Calculated properties

- the reaction NiCp(NO)(g) + 4 N2O(g) → Ni(s) + 5 CO(g) + 5/2 H2(g) + 9/2 N2(g): ωB97M-V with measured sublimation enthalpies (remark: this method missed its lab check) enthalpy of reaction at 298 K -12.02 eV
- Nb4N3 (space group I4/mmm), silicon interstitial migration: r2SCAN (remark: not checked against measurements) migration barrier within the (001) plane 3.30 eV, upper-bound activation energy for migration in three dimensions 3.90 eV, solution energy at the highest saddle point, relative to bulk Si 6.53 eV
- polar o-HfO2 with 6.25% of the cations replaced by Mg and 3.12% of the O sites left vacant as compensation, (111)-oriented film at +2% biaxial strain, single Hf30Mg2O62 special quasirandom structure, lowest unconstrained polarization-switching path found for 32 formula units: LDA (remark: not checked against measurements) ferroelectric switching barrier 21.8 meV per formula unit
- polar orthorhombic (Pca21) Hf0.5Zr0.5O2 with Al on 6.25% of the cation sites and Ta on 6.25% of the cation sites, clamped to the polar phase's (001) plane at -2% biaxial strain, in its own lowest orientation, one quasi-random Hf14Zr14Al2Ta2O64 cell: HSE06 on r2SCAN+rVV10 geometries (remark: not checked against measurements) computed bandgap energy (counting any defect levels) 5.33 eV
- gaseous Sr(allyl), name: (allyl)strontium: binary-encounter-Bethe (BEB) theory on G0W0 levels//ωB97X-D3(BJ) (remark: not checked against measurements) electron energy at which the ionization cross section peaks 51 eV
- amorphous TiO2, reaction Ti-O + H2S → Ti-SH + H-O of one molecule with one Ti-O bond, lowest found in a search over such bonds: r2SCAN on r2SCAN+rVV10 geometries (remark: the same calculation in r2SCAN+rVV10 missed its lab check on reaction energies; a learned potential made the glass; the search is unsure in glasses with a metal; the attacked bond doesn't fully break; includes a lasting rearrangement of the glass) product-state energy with the free molecule plus empty glass as the zero of energy (negative = more stable) 0.36 eV
- the gas-phase dissociative electron attachment e⁻ + TiF4(CO) → TiF4⁻ + CO: CCSD(T)//ωB97X-D3(BJ) (remark: not checked against measurements) 0 K thermochemical threshold energy -1.50 eV
- reaction Al(EtCp)(CH3)2* → Al(EtCp)(CH3)* + CH3* on Al/Ru-terminated RuAl(110): rev-vdW-DF2 (remark: this method missed its lab check; an adsorbate's ring lies on the surface, and has nearly left its metal; the top lies below the separated reactants or products) barrier height from the adsorbed reactant to the transition state -0.02 eV
- 4H-silicon carbide, tantalum at the silicon position, 4H polytype, charge -1, spin 1, on the quasi-cubic site of Si, about C3v symmetry, nucleus: C with 3 Si at 1.86 Å and 1 Ta at 2.21 Å, 2.21 Å from the atom with the most spin: r2SCAN on HSE06 geometries (remark: in a test radical the isotropic part was over 25% off the all-electron value) isotropic ¹³C hyperfine coupling constant -9.14 MHz, dipolar part of the ¹³C hyperfine interaction, (A∥ − A_iso)/2 -0.06 MHz
- a free-standing (0001) film of 4 cation layers cut from hexagonal (P-3m1) La2O3, indexed on a 3.9 × 3.9 × 6.1 Å cell, 2×2 cell, with 3 HCl taken up on each face per 53 Å² cell: LDA on r2SCAN+rVV10 geometries (remark: not checked against measurements; the film left that phase as it relaxed, and what it became depends on the search; the phase may yet survive in DFT) surface excess energy per unit area relative to the parent crystal and gaseous HCl at 0 K, averaged over both sides -1.253 J m-2, energy relative to bulk h-phase (P-3m1) and molecular HCl at 0 K -522.4 meV per cation, reaction energy per HCl taken up by the bare film (negative if exothermic) -2.467 eV
- amorphous-state AlOF, ligand transfer F* + B(CH3)3 → CH3* + BF(CH3)2, which hands CH3 to a top Al atom (originally bonded to 4 F and 2 O), lateral cell area of 1.39 nm²: HSE06-D3(BJ)//r2SCAN+rVV10 (remark: not checked against measurements; includes a rearrangement after desorption; one site of one small amorphous model; the starting site has a lower form) energy of the desorbed gaseous product relative to its adsorbed state -0.36 eV
- NiAl(110)/FE-ZrO2(001) (Pca2_1)/NiAl(110) junction at zero bias (short circuit), MFM stack with abrupt interfaces, single-domain FE of 8 cation layers, CsCl-type NiAl strained to the FE lattice, P counted from nonpolar cubic fluorite: RPBE on r2SCAN+rVV10 geometries (remark: not checked against measurements; the electrode is strained by up to 7.8%; an electrode reconstructed) out-of-plane electric field E_film (negative if opposed to the polarization P) -1.1 MV/cm
- the reaction Pt(acac)* + O* → Pt* + CH3C(O)2CHC(CH3)O* on Pt(111), acac: acetylacetonate: optB88-vdW//rev-vdW-DF2 (remark: the same calculation in rev-vdW-DF2 missed its lab check; the path may rise further; the barrier may be too low, as DFT didn't follow the whole path; only an estimate, as no saddle converged) activation energy Ea (reference: reactants adsorbed separately) 1.79 eV
- InMe3 adsorbed on GaN(10-10), with one OH on each top Ga and one H on each top N, coverage 1.01 per nm², intact: HSE06-D3//r2SCAN+rVV10 (remark: not checked against measurements; at best metastable, as a reacted form is lower in r2SCAN+rVV10) energy of adsorption, negative when adsorption is favorable -1.07 eV
- non-crystalline In–Ga–Zn oxide with [In]:[Ga]:[Zn] = 3:2:1, metal with a share of the trapped electrons at an O vacancy (charge 0): LAK on r2SCAN geometries (remark: such values missed their lab check; a learned potential made the glass) mean absolute ⁶⁷Zn NQCC (C_Q) across 5 sites where that atom is Zn 21.3 MHz, 5-site minimum of the magnitude of C_Q = eQV_zz/h for Zn-67 where the atom in question is Zn 11.6 MHz, max abs(C_Q) of ⁶⁷Zn over 5 sites where the atom is Zn 27.9 MHz, standard deviation (1σ) of the magnitude of the ⁶⁷Zn quadrupolar coupling constant C_Q over 5 Zn sites 6.2 MHz
- transition state of the gas-phase protolysis Mo(CH2CHCH2)Cp(CO)2 + HN(CH3)2 → Mo(N(CH3)2)Cp(CO)2 + CH3CHCH2, singlet reaction channel: ωB97X-D3(BJ) breaking Mo–C bond length 2.48 Å, Mayer bond order of the breaking Mo–C bond 0.83, breaking H–N bond length 1.41 Å, Mayer bond order of the breaking H–N bond 0.25, r(Mo–N) for the bond being formed 2.16 Å, Mayer bond order of the incipient Mo···N bond 0.59
- the aqueous equilibrium [Ru(C10H13N2O8)(H2O)] ⇌ [Ru(C10H12N2O8)(H2O)]⁻ + H⁺, ligand, in any protonation state: ethylenediaminetetraacetate: PBE0-D3(BJ)/SMD//B3LYP-D4 with no outer waters and a literature proton hydration energy (remark: the same calculation in ωB97M-V/SMD missed its lab check; the method's mean absolute error on like measurements is 4.1 log units) acidity constant pK_a at 25 °C 2.8
- MgO (magnesium oxide), titanium at the magnesium position complexed with a magnesium vacancy, charge +1, spin 1/2, about Cs symmetry, nucleus: O with 6 Mg at 2.08 to 2.14 Å, 2.94 Å from the atom with the most spin, mean of 2 alike: DD-PBE0 on HSE06 geometries (remark: HSE06, which gave the structure, may spread the hole too far) isotropic hyperfine interaction with the oxygen-17 nucleus -2.52 MHz, ¹⁷O anisotropic HFCC A_aniso (A∥ = A_iso + 2A_aniso) -4.20 MHz, oxygen-17 quadrupole coupling constant (QCC) -0.67 MHz, local spin population from Voronoi analysis 0.022 electrons
- the aqueous cleavage of the Si-O bond of Si(OH)3-OSi(OH)3 (a cluster model of SiO2) by H3PO4, 6 further explicit waters, etchant at 1 mol/L, an alternative to the lowest path found, associative path: ωB97M-V/SMD//B3LYP-D4 (remark: this method missed its lab check) maximum Gibbs energy rise from the reactants or any minimum to a later transition state at 25 °C 72.3 kJ mol⁻¹
- beta-Ga2O3 (space group C2/m), interstitial Ni, charge +2, 2 unpaired electrons, no free-carrier scattering, 1e20 defects/cm³: r2SCAN + T-matrix and Boltzmann transport (remark: this method missed its lab check on dopants that give free carriers; the defect's scattering is probably a little low; leaves out scattering by the defect's spin or reorientation; the longest shear waves are probably too slow) avg. phonon-defect relaxation rate 1/τ_def (f = 1 THz) 0.86 ns⁻¹
- amorphous oxide of In and Zn in the atomic ratio 2:1, O atom (bonded to 3 In; 2.80 Å from the defect) at an O vacancy with one H 2.7 Å away (charge -1; as H on metal; the missing O was bonded to 3 In and 1 Zn; the metals nearest to the vacant site are In at 1.5 Å, In at 2.1 Å, Zn at 2.2 Å, In at 2.4 Å and In at 3.7 Å): r2SCAN (remark: not checked against measurements; a learned potential made the glass; it may ionize in a larger cell; metals trap two of the electrons, and in HSE06 such forms are almost never as stable as charge +1; without the cell's charged background, about 0.2 eV higher per unit of positive charge; with the core hole its sign may differ) initial-state ΔBE(O 1s) vs. the O mean in the defect-free film -0.12 eV, defect-induced initial-state shift in the O 1s binding energy of the same atom 0.02 eV
- W-doped Σ3 (112)[1-10] symmetric tilt grain boundary of fcc Ir, Ir-site substitution, solute areal density 5.52 nm⁻²: LAK + Landauer transport (remark: the same calculation in r2SCAN missed its lab check on pure metals' clean boundaries; the solute hardly binds there; the solute's site lies off the boundary plane; may not be converged) ΔRA relative to the clean boundary 0.251 fΩ m², areal resistance 0.854 fΩ m², mean reflection coefficient for electrons 62.7 %, G/A (Landauer) 0.7341 ×10¹⁵ S/m²
- interstitial oxygen close to the interface of amorphous Al2O3 with the (001) face of In2O3 in the bixbyite structure, 2.7 Å into the amorphous Al2O3 from interface 2, bonded to 1 Al + 1 In + 1 O at charge +2, bonded to 3 Al at charge -2: HSE06 (remark: one site in one model; one charge is only metastable; the defect moves or rebonds away from this site; its depth differs with its charge; this method missed its lab check) ε(0/-1) − E_VBM of bixbyite In2O3 2.86 eV, transition level below conduction band of bixbyite In2O3 (0/-1) -0.26 eV, (0/-1) charge transition level above the a-Al2O3 VBM 2.51 eV, trap depth below the conduction band of amorphous Al2O3, 0/-1 transition 2.93 eV
- β-ZrF4(100) with one added ZrF4 unit, reaction Zr(CO)* + CO(g) → Zr(CO)2* at the added Zr atom (originally bonded to 6 F), lateral cell area of 1.54 nm²: ωB97M-V//r2SCAN+rVV10 (remark: not checked against measurements) reaction energy of the ligand's uptake -0.37 eV